First-principles data

Crystal  Symmetry  Case  Functional  Remark  Result
4H-carborundum  P6_3mc  point defect Re_{Si}, 4H structure, defect on Si_h with net charge +1 and 2 unpaired electrons, carrier scattering not included, mean over crystal directions  PBEsol (partly with r²SCAN force constants) + T-matrix and Boltzmann transport  the same calculation in r2SCAN missed its lab check on dopants that give free carriers; the defect's scattering is probably a little low; leaves out scattering by the defect's spin or reorientation; from a small supercell, whose images affect the defect strongly  n_defect for a 10% reduction in κ_L at 300 K 8.3e+17 cm⁻³; n_defect for a 50% reduction in κ_L at 300 K 2.7e+19 cm⁻³
rhombohedral ZnInGaO4 (IGZO)  R3m  point defect La_{Zn}, orientationally averaged, ordered configuration, +1 charge state, without scattering by free carriers  PBEsol (partly with r²SCAN force constants) + T-matrix and Boltzmann transport  the same calculation in r2SCAN missed its lab check on dopants that give free carriers; the defect's scattering is probably a little low; the real, disordered material conducts heat much less well  n_defect for a 50% reduction in κ_L at 300 K 1.8e+20 cm⁻³
beta-gallium sesquioxide  -  point defect S_{O}, threefold O site, two Ga_oct neighbors, charge +2, off-center S, free-carrier scattering neglected, directional average  HSE06 (partly with r²SCAN force constants) + T-matrix and Boltzmann transport  the same calculation in r2SCAN missed its lab check on dopants that give free carriers; the defect's scattering is probably a little low  n_defect for a 10% reduction in κ_L at 300 K 4.2e+19 cm⁻³; n_defect for a 50% reduction in κ_L at 300 K 7.1e+20 cm⁻³
ZnTe  F-43m  P on Te's site, charge -1, no free-carrier scattering  PBEsol (partly with r²SCAN force constants) + T-matrix and Boltzmann transport  the same calculation in r2SCAN missed its lab check on dopants that give free carriers; the defect's scattering is probably a little low  n_defect for a 10% reduction in κ_L at 300 K 3.6e+19 cm⁻³; n_defect for a 50% reduction in κ_L at 300 K 4.1e+20 cm⁻³
cubic boron monoarsenide  -  point defect Mo_{i}, neutral charge state  HSE06 (partly with r²SCAN force constants) + T-matrix and Boltzmann transport  the same calculation in r2SCAN missed its lab check; from a small supercell, whose images affect the defect strongly  n_defect for a 10% reduction in κ_L at 300 K 1.9e+17 cm⁻³; n_defect for a 50% reduction in κ_L at 300 K 2e+18 cm⁻³
Si (elemental silicon)  -  point defect Ta_{i}, +2 charge state with 3 unpaired e⁻, excluding scattering by free carriers  HSE06 (partly with r²SCAN force constants) + T-matrix and Boltzmann transport  the same calculation in r2SCAN missed its lab check on dopants that give free carriers; leaves out scattering by the defect's spin or reorientation  n_defect for a 10% reduction in κ_L at 300 K 1.6e+18 cm⁻³; n_defect for a 50% reduction in κ_L at 300 K 2.8e+19 cm⁻³
zinc-blende Ge0.5Si0.5  F-43m  point defect W_{Ge}, ordered approximant, net defect charge -2 e, e-ph scattering omitted  r²SCAN + T-matrix and Boltzmann transport  this method missed its lab check on dopants that give free carriers; the real, disordered material conducts heat much less well  n_defect for a 10% reduction in κ_L at 300 K 2e+18 cm⁻³; n_defect for a 50% reduction in κ_L at 300 K 3.5e+19 cm⁻³
zinc-blende boron monophosphide  -  point defect Cr_{B}, charge state -1, free-carrier scattering neglected  HSE06 (partly with r²SCAN force constants) + T-matrix and Boltzmann transport  the same calculation in r2SCAN missed its lab check on dopants that give free carriers; from a small supercell, whose images affect the defect strongly  n_defect for a 10% reduction in κ_L at 300 K 1.4e+18 cm⁻³; n_defect for a 50% reduction in κ_L at 300 K 3.2e+19 cm⁻³
InP (indium monophosphide)  -  point defect W_{In}, zero net charge, N↑ − N↓ = 1  HSE06 (partly with r²SCAN force constants) + T-matrix and Boltzmann transport  the same calculation in r2SCAN missed its lab check; leaves out scattering by the defect's spin or reorientation; from a small supercell, whose images affect the defect strongly  n_defect for a 10% reduction in κ_L at 300 K 6e+18 cm⁻³; n_defect for a 50% reduction in κ_L at 300 K 9.2e+19 cm⁻³
wurtzite GaN  P63mc  B on N's site, charge -1, 1 unpaired electron, no free-carrier scattering, averaged over directions  r²SCAN + T-matrix and Boltzmann transport  this method missed its lab check on dopants that give free carriers; the defect's scattering is probably a little low; leaves out scattering by the defect's spin or reorientation; the change in the bonds probably reaches beyond the atoms calculated  n_defect for a 10% reduction in κ_L at 300 K 5.6e+18 cm⁻³; n_defect for a 50% reduction in κ_L at 300 K 6.8e+19 cm⁻³
bixbyite diindium trioxide  Ia-3  point defect Zn_{In}, C2-symmetric In site, charge +3, 2 unpaired electrons, free-carrier scattering excluded  HSE06 (partly with r²SCAN force constants) + T-matrix and Boltzmann transport  the same calculation in r2SCAN missed its lab check on dopants that give free carriers; the defect's scattering is probably a little low; leaves out scattering by the defect's spin or reorientation; rough, as an atom is too loosely held to be harmonic  n_defect for a 10% reduction in κ_L at 300 K 1.6e+19 cm⁻³; n_defect for a 50% reduction in κ_L at 300 K 2.9e+20 cm⁻³
MgO  Fm-3m  Pb on Mg's site, charge +2, no free-carrier scattering  HSE06 (partly with r²SCAN force constants) + T-matrix and Boltzmann transport  the same calculation in r2SCAN missed its lab check on dopants that give free carriers; the defect's scattering is probably a little low  n_defect for a 10% reduction in κ_L at 300 K 1.3e+19 cm⁻³; n_defect for a 50% reduction in κ_L at 300 K 1.9e+20 cm⁻³